DFT results

According to GGA-PBEsol, YPd5Sn (space group P4/mmm) has a formation energy from the elements of -0.70 eV per atom.
According to r2SCAN meta-GGA, tetragonal HfMn4As2 (space group P42/mnm) (remark: doubtful: it includes the strain energy of another functional's geometry) has a formation energy from the elements of -0.18 eV per atom.
At the SevenNet-0 (machine-learned potential) level, PtAgHg3Cu3 (space group Pmmm) shows a formation energy from the elements of 0.12 eV per atom.
According to optPBE-vdW, trigonal ZrNb2WN4 (space group P3m1) (remark: doubtful: it includes the strain energy of another functional's geometry) has a formation energy from the elements of -1.08 eV per atom.
According to PET-OMat-S (machine-learned potential), tetragonal Zr2RuOsFe2Sn2 (space group P-42m) has a formation energy from the elements of -0.30 eV per atom.
According to r2SCAN meta-GGA, orthorhombic Ca3Mg3Ni4O12 (space group Cmmm) has a formation energy from the elements of -1.96 eV per atom.
According to MS0, hexagonal Na3Sr3AsSb2 (space group P-62m) has a formation energy from the elements of -0.90 eV per atom.
According to r2SCAN+rVV10, orthorhombic Hf3Zr4Sc5Co2Bi4 (space group Amm2) has a formation energy from the elements of -0.39 eV per atom.
According to r2SCAN meta-GGA, Li2HgSiSe4 (space group I-42m) has a formation energy from the elements of -0.84 eV per atom.
At the HSE06 hybrid DFT level, tetragonal MgZr4Cu (space group P4/mmm) (remark: doubtful: it includes the strain energy of another functional's geometry) shows a formation energy from the elements of -0.06 eV per atom.
At the vdW-DF-cx level, HfZrTiSe6 (space group P312) (remark: doubtful: it includes the strain energy of another functional's geometry) shows a formation energy from the elements of -1.33 eV per atom.
At the r2SCAN+rVV10 level, trigonal AgInP2Se6 (space group P-31c) (remark: doubtful: it includes the strain energy of another functional's geometry) shows a formation energy from the elements of -0.31 eV per atom.
At the HSE06 hybrid DFT level, Nb5TiC6 (space group C2/m) (remark: doubtful: it includes the strain energy of another functional's geometry) shows a formation energy from the elements of -0.76 eV per atom.
According to RPA@PBEsol, orthorhombic V3WC4 (space group Fmm2) (remark: doubtful: it includes the strain energy of another functional's geometry) has a formation energy from the elements of -0.12 eV per atom.
According to r2SCAN meta-GGA, Os4Si3Ge (space group R3) has a formation energy from the elements of -0.25 eV per atom.
At the DFT-LDA level, monoclinic TaWMoSe6 (space group Cm) (remark: doubtful: it includes the strain energy of another functional's geometry) shows a formation energy from the elements of -0.71 eV per atom.
At the HSE06 hybrid DFT level, Ta3Nb3S8 (space group Pm) (remark: doubtful: it includes the strain energy of another functional's geometry) shows a formation energy from the elements of -1.22 eV per atom.
According to MACE-MPA-0 (machine-learned potential), NiAg2Cu4 (space group I4mm) has a formation energy from the elements of 0.06 eV per atom.
At the HSE06 hybrid DFT level, trigonal La2YLu3O9 (space group P3m1) shows a formation energy from the elements of -3.54 eV per atom.
At the GGA-PBEsol level, trigonal Zr2TiRe8Al (space group P3m1) shows a formation energy from the elements of -0.21 eV per atom.
According to PET-MAD-S 1.6 (machine-learned potential), monoclinic Tl2TiCl2Br4 (space group C2/m) has a formation energy from the elements of -1.46 eV per atom.
According to HSE06 hybrid DFT, tetragonal CaMnIrGe2 (space group I-4m2) (remark: doubtful) has a formation energy from the elements of -0.56 eV per atom.
At the MACE-MPA-0 (machine-learned potential) level, orthorhombic Mg5Rh6Sn (space group Cmmm) shows a formation energy from the elements of -0.57 eV per atom.
According to r2SCAN meta-GGA, orthorhombic ordered In0.75Ga0.25As0.5Sb0.375P0.125 (space group Fmm2) has a formation energy from the elements of -0.31 eV per atom.